At the DFT-r2SCAN level, La5GaSn2 (I4/mcm, No. 140) shows a bulk modulus B0 of 43 GPa.
At the DFT-r2SCAN level, a Tm5URu6(001) slab (Immm, No. 71) shows an E_ads(H) from r2SCAN of -1.05 eV, a ΔE_ads(CO) at the r²SCAN level of -2.615 eV and an E_ads(H) − E_ads(CO) (r²SCAN) of 1.57 eV.
According to DFT-r2SCAN, ScAlN2 (Pna21, No. 33) has an optical dielectric constant calculated with r2SCAN of 5.36.
According to DFT-r2SCAN, a Pr2Sn3Bi(130) slab (Cmmm, No. 65) has a surface energy of 0.7 J m-2.
According to DFT-r2SCAN, TaPd (P4/nmm, No. 129) has an elongation of the Wulff shape of 1, a flatness of the Wulff polyhedron of 1.16, a surface area fraction of the dominant form on the equilibrium crystal shape of 25 %, a surface energy weighted by Wulff facet area fractions of 2.34 J m-2, a ΔEf (5 nm particle) of -0.072 eV atom⁻¹ and an equilibrium crystal shape (ECS) sphericity Ψ of 0.95.
According to DFT-r2SCAN, La2O2(O2) (C2/m, No. 12) has a ΔHf of -3.1 eV atom⁻¹.
At the r2SCAN+rVV10 level, a TaCu(001) slab (P4/nmm, No. 129) shows a surface energy of 2.2 J m-2.
At the PET-MAD level, an IrPd2Be3(001) slab (P4/mmm, No. 123) shows an adsorption energy of intact H2 from a machine-learned potential, with geometries optimized by the same potential of -0.15 eV.
At the DFT-r2SCAN level, WRh2Zn (I4/mmm) shows an atomic volume of 14 Å³/atom.
According to DFT-r2SCAN, CdZn4Te5 (I-4, No. 82) has an optical dielectric constant calculated with r2SCAN of 7.79.
According to DFT-r2SCAN, Na2ZrNbSi2O8(PO4) (Cc, No. 9) has a calculated density of 3.28 g/cm3, an energy relative to competing phases of 41 meV per atom and an atomisation energy per atom of 6.10 eV atom⁻¹.
According to r2SCAN+rVV10, a La5RuPb2(100) slab (Pbam, No. 55) has a surface energy of 0.9 J m-2.
At the DFT-PBEsol level, HfCuSi2 (P4/nmm, No. 129) shows a calculated density of 8.37 g/cm3, an energy relative to competing phases of 4 meV per atom and a DOS at the Fermi level of 0.38 per eV per atom.
At the r2SCAN+rVV10 level, Ba2Sr2Bi2S (I4/mmm, No. 139) shows a computed energy gap of 0.8 eV.
At the DFT-HSE06 level, Ho2MgO4 (Fd-3m, No. 227) shows a ΔHf of -3.3 eV atom⁻¹.
According to DFT-r2SCAN, Ba3Sb2O6 (P-1, No. 2) has a surface V_O formation energy of 3.96 eV.